DFT results

[PBEsol] Ag4Al5 (No. 2), Li substitutional on Ag (site 1 of 2), sublattice concentration 1/16: density of states within about 0.4 eV of the Fermi level = 0.328 states/eV per atom
[PBEsol+SOC] Si3Y (No. 139), Ca substitutional on Y (17-fold site), sublattice concentration 1/8: density of states within about 0.4 eV of the Fermi level = 0.355 states/eV per atom
[HSE06] InPtRh2 (No. 123), neutral missing Pt atom, 32 atoms/cell: density of states within about 0.4 eV of the Fermi level = 0.557 states/eV per atom
[rev-vdW-DF2] P3SeY4 (No. 139), Bi substitutional on Y (next to 5 P and 1 Se), sublattice concentration 1/16: density of states within about 0.4 eV of the Fermi level = 0.213 states/eV per atom
[r2SCAN+SOC] TiIrSi (Pnma): density of states within about 0.4 eV of the Fermi level = 0.610 states/eV per atom
[PBEsol] Co2Hf3Ni2Si5 (No. 25): density of states within about 0.4 eV of the Fermi level = 0.587 states/eV per atom
[r2SCAN] Co3Fe8MnNi4 (No. 99), Ge substitutional on Ni (site 4 of 4), 25% Ge doping: density of states within about 0.4 eV of the Fermi level = 0.729 states/eV per atom, spin polarisation near the Fermi level = -45.14 %, largest spin moment on one atom = 2.936 μB
[HSE06] As3B2In2Sb (No. 8), neutral In-on-Sb antisite, 48 atoms/cell: density of states within about 0.4 eV of the Fermi level = 0.094 states/eV per atom